- hydroxylated monoclinic HfO2(-111), with 2.3 terminal OH and 2.3 bridging OH per nm², band of the O-H stretch of OH bonded to Hf (3 modes per cell) at the reacting site before the step O-H* + HfI4 → O-HfI3* + HI, 1.3 nm² cell: r2SCAN+rVV10 (remark: not checked against measurements) IR intensity per cell with the field normal to the surface 37 km/mol
- hydroxylated α-Al$_{2}$O$_{3}$(0001) (15.3 bridging OH/nm²), band of the symmetric C-H stretch of CH3 bonded to Si (3 modes per cell) at the reacting site after the step O-H* + SiMe3(NMe2) → O-SiMe3* + HNMe2, cell area 1.4 nm²: GGA-PBEsol (remark: not checked against measurements; the product may have lower forms; rough, from few k-points) total in-plane IR intensity per cell (both components added) 36 km/mol
- NH$_{2}$/NH-terminated β-Si$_{3}$N$_{4}$(0001) (6.0 NH$_{2}$ nm⁻², 6.0 NH nm⁻²), band of the symmetric N-H stretch of weakly hydrogen-bonded NH2 bonded to Si (4 modes per cell) at the reacting site before the step N-H* + Hf(MeCp)2Me(OMe) → N-Hf(MeCp)2(OMe)* + CH4, cell area 1.5 nm²: GGA-PBEsol (remark: not checked against measurements; rough, from few k-points) total in-plane IR intensity per cell (both components added) 1000 km/mol
- amorphous SiO$_{2}$ surface model (OH coverage = 4.1 nm⁻²), band of the symmetric C-H stretch of CH3 bonded to C (one mode per cell) at the reacting site after the step O-H* + Si(nPr)Cl3 → O-Si(nPr)Cl2* + HCl, cell area 1.5 nm²: r2SCAN+rVV10 (remark: not checked against measurements; one small patch, and a learned potential made the glass; the product may have lower forms) IR intensity per cell with the field normal to the surface 5.0 km/mol
- Si(111), with one H on each top Si atom, band of the rock of CH2 bonded to C and N (mixed with the rock of CH3 bonded to C; 3 modes per cell) at the reacting site after the step Si-H* + Hf(NEtMe)4 → Si-Hf(NEtMe)3* + HNEtMe, 1.2 nm² cell: GGA-PBEsol (remark: not checked against measurements; the product may have lower forms) IR intensity per cell with the field normal to the surface 0.1 km/mol
- fluorinated monoclinic ZrO2(-111), with 18.0 F per nm², band of the Zr-F stretch of F bonded to two Zr (mixed with the antisymmetric Zr-F stretch of F bonded to three Zr; skeletal bend at Zr bonded to five F and three O; 6 modes per cell), cell area 1.3 nm²: GGA-PBEsol (remark: not checked against measurements; less sure, as it couples to atoms that were held; rough, from few k-points) total in-plane IR intensity per cell (both components added) 740 km/mol
- hydroxylated MgO(111), with 13.1 bridging OH per nm², band of the bend of OH bonded to three Mg and Mo (the lower in wavenumber of 2 such; one mode per cell) at the reacting site after the step O-H* + MoO2Cl2 → O-MoO2Cl* + HCl, cell area 0.9 nm²: GGA-PBEsol (remark: not checked against measurements; the product may have lower forms) IR intensity per cell with the field normal to the surface 0.0 km/mol
- H-covered (0001) surface of 4H-SiC with steps one bilayer high, band of the bend of CH bonded to three Si (2 modes per cell) at the reacting site before the step H* + H* → H2(g) (at an atom of a step's edge and the lower terrace's nearest (C-H and Si-H); with very narrow terraces), cell area 2.6 nm²: rev-vdW-DF2 (remark: not checked against measurements) IR intensity per cell with the field normal to the surface 10 km/mol
- otherwise H-terminated Si$_{0.25}$Ge$_{0.75}$(001)-(2×1), band of the antisymmetric deformation of SiH3 bonded to Si (4 modes per cell) at the reacting site after the step Si2H6(g) → SiH3* + SiH3* (at the two atoms of one dimer (bare Si and bare Si)), cell area 2.5 nm²: rev-vdW-DF2 (remark: not checked against measurements; the product may have lower forms) IR intensity per cell with the field normal to the surface 5.6 km/mol
- fully passivated Ge(100)-2×1 with one OH on each dimer atom along one side of the row and one H on each along the other, band of the O-H stretch of OH bonded to Ge (2 modes per cell) at the reacting site before the step O-H* + Hf(NMe2)4 → O-Hf(NMe2)3* + HNMe2, cell area 1.3 nm²: GGA-PBEsol (remark: not checked against measurements) IR intensity per cell with the field normal to the surface 35 km/mol
- AlN(0001) with 0.75 ML OH and 0.25 ML H$_{2}$O on the top-layer Al atoms, band of the scissor of OH2 bonded to Al (the higher in wavenumber of 2 such; one mode per cell), cell area 1.0 nm²: GGA-PBEsol (remark: not checked against measurements; the slab has an unscreened polarization field) IR intensity per cell with the field normal to the surface 11 km/mol
- hydroxylated (111) surface of bixbyite In$_{2}$O$_{3}$ with a bridging OH density of 3.4 nm⁻², band of the bend of OH bonded to three In (the lower in wavenumber of 2 such; 3 modes per cell) at the reacting site after the step O-H* + HfCl4 → O-HfCl3* + HCl, cell area 1.8 nm²: GGA-PBEsol (remark: not checked against measurements; the product may have lower forms) IR intensity per cell with the field normal to the surface 14 km/mol
- pristine Ru(0001) slab, band of the bend of CH bonded to two C and Ru (mixed with the C-C stretch of CH bonded to two C and Ru; the highest in wavenumber of 7 such; one mode per cell) at the reacting site after the step aniline → NHPh* + H* (aniline dissociates at a bond to H), cell area 1.0 nm²: rev-vdW-DF2 (remark: not checked against measurements; the product may have lower forms) IR intensity per cell with the field normal to the surface 0.5 km/mol
- Si$_{0.5}$Ge$_{0.5}$(100)-(2×1):Cl (one Cl bonded to each dimer atom), band of the Ge-Cl stretch of Cl bonded to Ge (4 modes per cell), cell area 1.2 nm²: GGA-PBEsol (remark: not checked against measurements; one random arrangement of the alloy; rough, from few k-points) total in-plane IR intensity per cell (both components added) 50 km/mol
- clean Si0.75Ge0.25(001)-2×1, band of the rock of SiH2 bonded to two Si (mixed with the wag of H bonded to two Si; motion of the slab's own bonds; the higher in wavenumber of 2 such; one mode per cell) at the reacting site after the step Si2H6(g) → Si2H5* + H* (at the two atoms of one dimer (bare Si and bare Si)), cell area 2.4 nm²: GGA-PBEsol (remark: not checked against measurements; the product may have lower forms) IR intensity per cell with the field normal to the surface 1.3 km/mol
- amorphous InGaZnO$_{4}$ surface model (OH coverage = 6.9 nm⁻²), band of the torsion of OH bonded to Ga (mixed with the bend of OH bonded to two Zn; 2 modes per cell), cell area 1.2 nm²: GGA-PBEsol (remark: not checked against measurements; one small patch, and a learned potential made the glass) IR intensity per cell with the field normal to the surface 6.0 km/mol